Simulation summary

Compound & Case & Functional & Remark & Result \\
\hline
vitreous GeSe & reaction Ge-Se + NH3 → Ge-NH2 + H-Se of one molecule with one Ge-Se bond, one bond picked for low TS energy, r = 2.43 Å, attacked Ge coordination: 2 Se + 2 Ge, leaving Se coordination: 2 Ge, angle at leaving atom: 94° & rev-vdW-DF2 on r²SCAN+rVV10 geometries & barely checked against measurements; a learned potential made the glass; probably about 0.2 eV too low, to judge by coupled cluster on molecules; the highest of 2 saddles & reaction barrier measured from the free molecule and the empty glass 0.95 eV; barrier to reaction from the molecule's energetically most favourable state beside the bond 1.36 eV \\
Si(100)-(2×1), with one F on each dimer atom & etch step (*Si)SiF3 + Cl(g) → *Si• + SiClF3(g) (Cl• breaking the last Si-Si back bond; once the site has reacted with 2 F2), 1.18 nm² cell & rev-vdW-DF2//r²SCAN+rVV10 & r2SCAN+rVV10 missed its lab check on barriers; a barrierless path may exist; semilocal DFT tends to lower or remove radicals' barriers; without the halogen atom's spin-orbit coupling & E$_{TS}$ − E$_{separated}$ reactants -0.16 eV \\
FSG dielectric (SiOF) with [F] = 7 at.% (Si$_{36}$F$_{8}$O$_{68}$) & reaction Si-O + HBr → Si-Br + H-O of one molecule with one Si-O bond, at one 1.59 Å bond picked as typical, with the attacked Si bonded to 1 F and 3 O, and the leaving O to 2 Si at an angle of 153° to the bond & r²SCAN+rVV10 & barely checked against measurements; the glass is a bond-switching model; probably about 0.2 eV too low, to judge by coupled cluster on molecules; the attacked bond doesn't fully break & reaction barrier measured from the free molecule and the empty glass 1.67 eV; barrier to reaction from the molecule's energetically most favourable state beside the bond 1.91 eV \\
vitreous GeSe$_{2}$ & reaction Se-Se + H2S → Se-SH + H-Se of one molecule with one Se-Se bond, d(Se–Se) = 2.34 Å, site selected for a low-lying TS, attacked Se (1 Se + 1 Ge), leaving Se (1 Se + 1 Ge, at 102° to the bond) & rev-vdW-DF2 on r²SCAN+rVV10 geometries & barely checked against measurements; a learned potential made the glass; other bonds change too; probably about 0.2 eV too low, to judge by coupled cluster on molecules & reaction barrier measured from the free molecule and the empty glass 1.09 eV; barrier to reaction from the molecule's energetically most favourable state beside the bond 1.36 eV \\
α-cristobalite SiO2(101) with 4.9 single silanols per nm² & reaction Mg-O-H* + TiCl4 → Mg-O-TiCl3* + HCl (next cycle's ligand exchange; following O-H* + MgCp2 → O-Mg(C5H5)* + CpH and then O-Mg(C5H5)* + H2O → O-Mg(OH)* + CpH; the grafted Mg is bonded to two O and one OH of the surface), 1.63 nm² cell & HSE06-D3(BJ)//r²SCAN+rVV10 & r2SCAN+rVV10 missed its lab check on barriers; the reference surface relaxed to a lower form; the starting fragment isn't quite the equation's & barrier height measured from the separated reactants -0.68 eV; reverse barrier from the adsorbed products 0.35 eV \\
amorphous BN with sp² bonding & reaction B-N + HCl → B-Cl + H-N of one molecule with one B-N bond, attack on B bonded to 3 N, cleaving one typical 1.44 Å bond to N that links 3 B, at 110° and 119° to that bond & rev-vdW-DF2 on r²SCAN+rVV10 geometries & barely checked against measurements; the glass is a bond-switching model; probably about 0.2 eV too low, to judge by coupled cluster on molecules; the highest of 2 saddles; a higher saddle may lie on the way & reaction barrier measured from the free molecule and the empty glass 2.03 eV; barrier to reaction from the molecule's energetically most favourable state beside the bond 1.73 eV \\
amorphous Hf2Si2O5N2 & reaction Si-O + NH3 → Si-NH2 + H-O of one molecule with one Si-O bond, at one 1.59 Å bond picked for a low transition state, with the attacked Si bonded to 3 O and 1 N, and the leaving O to 1 Si and 1 Hf at an angle of 132° to the bond & PBE0-D3(BJ) on r²SCAN+rVV10 geometries & barely checked against measurements; a learned potential made the glass; other bonds change too; probably about 0.2 eV too low, to judge by coupled cluster on molecules; the search is unsure in glasses with a metal; the highest of 3 saddles & reaction barrier measured from the free molecule and the empty glass 0.43 eV \\
vitreous GeS$_{2}$ & reaction S-S + NH3 → S-NH2 + H-S of one molecule with one S-S bond, minimum from a search over such bonds & rev-vdW-DF2 on r²SCAN+rVV10 geometries & barely checked against measurements; a learned potential made the glass; probably about 0.2 eV too low, to judge by coupled cluster on molecules & reaction barrier measured from the free molecule and the empty glass 0.51 eV \\
vitreous Al$_{2}$SiO$_{5}$ & reaction Al-O + HBr → Al-Br + H-O of one molecule with one Al-O bond, minimum from a search over such bonds & r²SCAN+rVV10 & barely checked against measurements; a learned potential made the glass; probably about 0.2 eV too low, to judge by coupled cluster on molecules; the search is unsure in glasses with a metal; the molecule may have easier ways to react & reaction barrier measured from the free molecule and the empty glass -0.21 eV \\
vitreous Ta$_{3}$N$_{5}$ & reaction Ta-N + NH3 → Ta-NH2 + H-N of one molecule with one Ta-N bond, for a single typical 2.06 Å bond, target Ta 5-fold coordinated by N, leaving N 4-fold by Ta at 100°, 112° and 134° to the bond & r²SCAN+rVV10 & barely checked against measurements; a learned potential made the glass; other bonds change too; probably about 0.2 eV too low, to judge by coupled cluster on molecules; the search is unsure in glasses with a metal; the attacked bond doesn't fully break & reaction barrier measured from the free molecule and the empty glass 2.24 eV \\
amorphous Si$_{28}$B$_{24}$N$_{54}$C$_{8}$H$_{10}$ cell representing SiBCN with 8 at.% H & reaction B-N + CH3OH → B-OCH3 + H-N of one molecule with one B-N bond, cleaving one typical 1.43 Å bond, attacked B center with 2 N and 1 C ligands, leaving N linked to 2 B and 1 Si, angles to the bond at the leaving atom 107° and 120° & r²SCAN on r²SCAN+rVV10 geometries & barely checked against measurements; the glass is a bond-switching model; other bonds change too; this glass's gap and easiest reactions may be those of defects; probably about 0.2 eV too low, to judge by coupled cluster on molecules; the highest of 2 saddles; the H passes by way of another atom; the attacked bond doesn't fully break & reaction barrier measured from the free molecule and the empty glass 1.35 eV; barrier to reaction from the molecule's energetically most favourable state beside the bond 1.89 eV \\
vitreous HfSiO$_{4}$ & reaction Si-O + NH3 → Si-NH2 + H-O of one molecule with one Si-O bond, for one 1.59 Å Si–O bond chosen for a low-energy transition state, attacked Si bonded to 4 O, leaving O bonded to 1 Si and 1 Hf with a bond angle of 117° & PBE0-D3(BJ) on r²SCAN+rVV10 geometries & barely checked against measurements; a learned potential made the glass; other bonds change too; probably about 0.2 eV too low, to judge by coupled cluster on molecules; the search is unsure in glasses with a metal; the attacked bond doesn't fully break & reaction barrier measured from the free molecule and the empty glass -0.10 eV \\
vitreous Zn$_{2}$SiO$_{4}$ & reaction Si-O + H2 → Si-H + H-O of one molecule with one Si-O bond, at a representative 1.61 Å Si–O bond, with the attacked Si coordinated by 4 O, and the leaving O by 1 Si and 2 Zn at 118° and 148° to that bond & PBE0-D3(BJ) on r²SCAN+rVV10 geometries & barely checked against measurements; a learned potential made the glass; other bonds change too; probably about 0.2 eV too low, to judge by coupled cluster on molecules; the search is unsure in glasses with a metal; reducing the cations instead may be far more favourable; the highest of 2 saddles; the attacked bond doesn't fully break; a higher saddle may lie on the way & reaction barrier measured from the free molecule and the empty glass 1.83 eV; barrier to reaction from the molecule's energetically most favourable state beside the bond 1.93 eV \\
SiOₓ (amorphous, x = 1.5, cell formula Si$_{44}$O$_{66}$) & reaction Si-O + HCl → Si-Cl + H-O of one molecule with one Si-O bond, minimum from a search over such bonds & rev-vdW-DF2 on r²SCAN+rVV10 geometries & barely checked against measurements; the glass is a bond-switching model; probably about 0.2 eV too low, to judge by coupled cluster on molecules & reaction barrier measured from the free molecule and the empty glass 0.21 eV \\
clean AlAs(110) & reaction Mg(C5H5)2(g) → MgC5H5* + C5H5* (dissociative adsorption; MgC5H5 goes to the As atom and C5H5 to the Al atom) at two bonded surface atoms (bare Al and bare As), 1.36 nm² cell & RPBE//r²SCAN+rVV10 & r2SCAN+rVV10 missed its lab check on barriers; the saddle covers only part of the step & E$_{TS}$ − E(separated reactants) 0.32 eV \\
hydrogenated amorphous silicon carbide (SiC:H) with 42% H (modelled as Si40C44H60) & reaction Si-C + HBr → Si-Br + H-C of one molecule with one Si-C bond, at one 1.88 Å bond picked as typical, with the attacked Si bonded to 4 C, and the leaving C to 2 H and 2 Si at angles of 107°, 108° and 111° to the bond & rev-vdW-DF2 on r²SCAN+rVV10 geometries & barely checked against measurements; the glass is a bond-switching model; probably about 0.2 eV too low, to judge by coupled cluster on molecules; a higher saddle may lie on the way & reaction barrier measured from the free molecule and the empty glass 1.95 eV; barrier to reaction from the molecule's energetically most favourable state beside the bond 2.22 eV \\
amorphous InGaZnO4 & reaction In-O + H2 → In-H + H-O of one molecule with one In-O bond, at one 2.26 Å bond picked as typical, with the attacked In bonded to 6 O, and the leaving O to 2 Zn and 2 In at angles of 90°, 99° and 132° to the bond & r²SCAN on r²SCAN+rVV10 geometries & barely checked against measurements; a learned potential made the glass; probably about 0.2 eV too low, to judge by coupled cluster on molecules; the search is unsure in glasses with a metal; reducing the cations instead may be far more favourable & reaction barrier measured from the free molecule and the empty glass 1.72 eV; barrier to reaction from the molecule's energetically most favourable state beside the bond 0.73 eV \\
Si$_{0.5}$Ge$_{0.5}$(100)(2×1) with one Cl per dimer atom & etch step (*Ge)(*Si)(*SiCl)GeCl + Cl(g) → (*Si)(*SiCl)GeCl2 + *Ge• (Cl• breaking the Ge-Ge back bond), at a site where one Ge atom starts bonded to Cl at 2.16, Si at 2.41, Si at 2.47, Ge at 2.44 Å, 1.22 nm² cell & rev-vdW-DF2//r²SCAN+rVV10 & r2SCAN+rVV10 missed its lab check on barriers; its electronic state is in doubt; one random arrangement of the alloy; other bonds change too; semilocal DFT tends to lower or remove radicals' barriers; the saddle may be that of another motion; without the halogen atom's spin-orbit coupling & E$_{TS}$ − E$_{separated}$ reactants -0.41 eV \\
adsorbate-free GaAs(110) & reaction PH3(g) → PH2* + H* (dissociative adsorption; PH2 goes to the In atom and H to the As atom) at two bonded surface atoms (bare In and bare As), in-plane supercell area 1.35 nm² & ωB97M-V//r²SCAN+rVV10 & r2SCAN+rVV10 missed its lab check on barriers & E$_{TS}$ − E(separated reactants) 1.03 eV; reverse reaction barrier 1.54 eV \\
amorphous SiOCN with 11% H (modelled as Si40O40N18C10H14) & reaction Si-N + HBr → Si-Br + H-N of one molecule with one Si-N bond, at one 1.69 Å bond picked for a low transition state, with the attacked Si bonded to 2 O and 2 N, and the leaving N to 1 H and 2 Si at angles of 117° and 135° to the bond & r²SCAN+rVV10 & barely checked against measurements; the glass is a bond-switching model; probably about 0.2 eV too low, to judge by coupled cluster on molecules; the highest of 2 saddles; the attacked bond doesn't fully break & reaction barrier measured from the free molecule and the empty glass 0.05 eV; barrier to reaction from the molecule's energetically most favourable state beside the bond 0.52 eV \\
BPSG oxide with atomic ratios B/Si = 3/14 and P/Si = 2/14 (simulation cell Si$_{28}$B$_{6}$P$_{4}$O$_{75}$) & reaction B-O + H2S → B-SH + H-O of one molecule with one B-O bond, one site selected for a low-lying product, d(B–O) = 1.36 Å, ∠B–O–Si = 149°, attacked B with 3 O neighbors, leaving O with 1 B and 1 Si & PBE0-D3(BJ) on r²SCAN+rVV10 geometries & barely checked against measurements; the glass is a bond-switching model; probably about 0.2 eV too low, to judge by coupled cluster on molecules & reaction barrier measured from the free molecule and the empty glass 1.50 eV; barrier to reaction from the molecule's energetically most favourable state beside the bond 1.84 eV \\
amorphous Si4O5N2 & reaction Si-N + HCl → Si-Cl + H-N of one molecule with one Si-N bond, at one 1.73 Å bond picked as typical, with the attacked Si bonded to 2 O and 2 N, and the leaving N to 3 Si at angles of 123° and 125° to the bond & r²SCAN on r²SCAN+rVV10 geometries & barely checked against measurements; a learned potential made the glass; probably about 0.2 eV too low, to judge by coupled cluster on molecules; the attacked bond doesn't fully break; a higher saddle may lie on the way & reaction barrier measured from the free molecule and the empty glass 1.45 eV; barrier to reaction from the molecule's energetically most favourable state beside the bond 0.71 eV \\
amorphous Al3O3N & reaction Al-N + H2 → Al-H + H-N of one molecule with one Al-N bond, at one 1.85 Å bond picked as typical, with the attacked Al bonded to 2 O and 2 N, and the leaving N to 4 Al at angles of 85°, 107° and 125° to the bond & r²SCAN on r²SCAN+rVV10 geometries & barely checked against measurements; a learned potential made the glass; other bonds change too; probably about 0.2 eV too low, to judge by coupled cluster on molecules; the search is unsure in glasses with a metal; the attacked bond doesn't fully break & reaction barrier measured from the free molecule and the empty glass 2.75 eV \\
vitreous SnO$_{2}$ & reaction Sn-O + NH3 → Sn-NH2 + H-O of one molecule with one Sn-O bond, attack on Sn bonded to 5 O, cleaving one typical 2.07 Å bond to O that links 3 Sn, at 113° and 128° to that bond & r²SCAN on r²SCAN+rVV10 geometries & barely checked against measurements; a learned potential made the glass; other bonds change too; probably about 0.2 eV too low, to judge by coupled cluster on molecules; the search is unsure in glasses with a metal; the attacked bond doesn't fully break; includes a lasting rearrangement of the glass & reaction barrier measured from the free molecule and the empty glass 3.30 eV \\